Simulation summary

With r²SCAN, we obtain for TlInAl2Po4 (I422) (remark: doubtful: the cell and its end members may not have kept one structure) a mixing enthalpy with respect to I4/mcm TlAlPo2 and I4/mcm InAlPo2 of 0.940 meV/atom.